{"compound": "gas-phase dissociative ionization e⁻ + NHSiMe3 → SiMe3⁺ + NH + 2 e⁻", "system": "parent molecule: trimethylsilylaminyl radical", "method": "PBE0-D3(BJ)//ωB97X-D3(BJ)", "remark": "not checked against measurements", "thermochemical threshold energy at 0 K [eV]": 10.06}
{"compound": "Ga⁺ formation with allyl radical loss by electron impact in the gas phase (e + Ga(C3H5) → Ga⁺ + C3H5 + 2e)", "method": "ωB97M-V//ωB97X-D3(BJ)", "remark": "not checked against measurements", "thermochemical threshold energy at 0 K [eV]": 8.16}
{"compound": "electron-impact ion-pair formation from gas-phase Te(CF₃) giving CF₃⁺ + Te⁻", "method": "ωB97M-V//ωB97X-D3(BJ)", "remark": "not checked against measurements", "thermochemical threshold energy at 0 K [eV]": 9.22}
{"compound": "the gas-phase ion-pair formation e⁻ + CF3CF2CHF2 → CHF2CF2⁺ + CF3⁻ + e⁻", "system": "parent molecule: 1,1,1,2,2,3,3-heptafluoropropane", "method": "r2SCAN-D4//ωB97X-D3(BJ)", "remark": "not checked against measurements", "thermochemical threshold energy at 0 K [eV]": 11.11}
{"compound": "gas-phase dissociative ionization e⁻ + SiCpF3 → SiF3 + Cp⁺ + 2 e⁻", "method": "r2SCAN-D4//ωB97X-D3(BJ)", "remark": "not checked against measurements", "thermochemical threshold energy at 0 K [eV]": 11.42}
{"compound": "gas-phase ion-pair formation e⁻ + SbEtCl2 → SbEtCl⁺ + Cl⁻ + e⁻", "method": "r2SCAN-D4//ωB97X-D3(BJ)", "remark": "not checked against measurements", "thermochemical threshold energy at 0 K [eV]": 7.73}
{"compound": "gas-phase dissociative ionization e⁻ + BMe2(NSi2H6) → BMe2⁺ + NSi2H6 + 2 e⁻", "method": "r2SCAN-D4//ωB97X-D3(BJ)", "remark": "not checked against measurements", "thermochemical threshold energy at 0 K [eV]": 11.48}
{"compound": "dissociative electron attachment to gas-phase InF(NH₂)₂ yielding In(NH₂)₂⁻ + F", "method": "ωB97M-V//ωB97X-D3(BJ)", "remark": "not checked against measurements", "thermochemical threshold energy at 0 K [eV]": 3.11}
{"compound": "dissociative attachment process e + HCN → H⁻ + CN in the gas phase", "system": "parent molecule: hydrogen cyanide", "method": "CCSD(T)//ωB97X-D3(BJ)", "remark": "not checked against measurements", "thermochemical threshold energy at 0 K [eV]": 4.66}
{"compound": "gas-phase dissociative ionization e⁻ + SnCl3(NHMe) → SnCl2(NHMe)⁺ + Cl + 2 e⁻", "method": "B2GP-PLYP-D3(BJ)//ωB97X-D3(BJ)", "remark": "not checked against measurements", "thermochemical threshold energy at 0 K [eV]": 11.32}
{"compound": "the gas-phase ion-pair formation e⁻ + FeCpH → FeH⁺ + Cp⁻ + e⁻", "method": "r2SCAN-D4//ωB97X-D3(BJ)", "remark": "not checked against measurements", "thermochemical threshold energy at 0 K [eV]": 9.68}
{"compound": "gas-phase dissociative ionization e⁻ + BF3(OMe2) → BF3⁺ + Me2O + 2 e⁻", "method": "PBE0-D3(BJ)//ωB97X-D3(BJ)", "remark": "not checked against measurements", "thermochemical threshold energy at 0 K [eV]": 15.60}
{"compound": "the gas-phase dissociative ionization e⁻ + SnCl3I → SnCl2I + Cl⁺ + 2 e⁻", "method": "CCSD(T)//ωB97X-D3(BJ)", "remark": "not checked against measurements", "thermochemical threshold energy at 0 K [eV]": 16.42}
{"compound": "gas-phase dissociative ionization e⁻ + Ni(EtCp)2 → Ni(EtCp)⁺ + EtCp + 2 e⁻", "method": "PBE0-D3(BJ)//ωB97X-D3(BJ)", "remark": "not checked against measurements; a ground state's spin is unsure", "thermochemical threshold energy at 0 K [eV]": 10.03}
{"compound": "gas-phase dissociative electron attachment e⁻ + MoCl(OEt) → Mo(OEt)⁻ + Cl", "method": "ωB97M-V//ωB97X-D3(BJ)", "remark": "not checked against measurements", "thermochemical threshold energy at 0 K [eV]": 3.61}
{"compound": "electron-impact fragmentation of RuCl₂(CO) gas into the anion RuCl₂⁻ and the cation CO⁺", "method": "CCSD(T)//ωB97X-D3(BJ)", "remark": "not checked against measurements", "thermochemical threshold energy at 0 K [eV]": 12.54}
{"compound": "gas-phase dissociative electron attachment e⁻ + Si(nPr) → Si + nPr⁻", "method": "ωB97M-V//ωB97X-D3(BJ)", "remark": "not checked against measurements", "thermochemical threshold energy at 0 K [eV]": 2.94}
{"compound": "gas-phase ion-pair formation e⁻ + Mo(MeCp)(CO) → Mo(CO)⁺ + MeCp⁻ + e⁻", "method": "ωB97M-V//ωB97X-D3(BJ)", "remark": "not checked against measurements; a ground state's spin is unsure", "thermochemical threshold energy at 0 K [eV]": 8.62}
{"compound": "dissociative ionization of gas-phase SiH₂ClI by electron impact to give SiH₂I⁺ + Cl + 2e⁻", "method": "B2GP-PLYP-D3(BJ)//ωB97X-D3(BJ)", "remark": "not checked against measurements", "thermochemical threshold energy at 0 K [eV]": 12.09}
{"compound": "the gas-phase dissociative electron attachment e⁻ + AlCl(NEt2) → AlCl⁻ + NEt2", "method": "r2SCAN-D4//ωB97X-D3(BJ)", "remark": "not checked against measurements", "thermochemical threshold energy at 0 K [eV]": 1.66}
{"compound": "gas-phase dissociative ionization e⁻ + GaMe2(O2CH) → GaMe2⁺ + O2CH + 2 e⁻", "method": "PBE0-D3(BJ)//ωB97X-D3(BJ)", "remark": "not checked against measurements", "thermochemical threshold energy at 0 K [eV]": 10.78}
{"compound": "gas-phase dissociative ionization e⁻ + SiCl2(OEt) → SiCl(OEt) + Cl⁺ + 2 e⁻", "method": "r2SCAN-D4//ωB97X-D3(BJ)", "remark": "not checked against measurements", "thermochemical threshold energy at 0 K [eV]": 16.03}
{"compound": "the gas-phase dissociative electron attachment e⁻ + FeCl(CO) → Fe(CO)⁻ + Cl", "method": "CCSD(T)//ωB97X-D3(BJ)", "remark": "not checked against measurements", "thermochemical threshold energy at 0 K [eV]": 3.73}
{"compound": "the gas-phase ion-pair formation e⁻ + BClBr2 → BBr2⁺ + Cl⁻ + e⁻", "method": "PBE0-D3(BJ)//ωB97X-D3(BJ)", "remark": "not checked against measurements", "thermochemical threshold energy at 0 K [eV]": 8.66}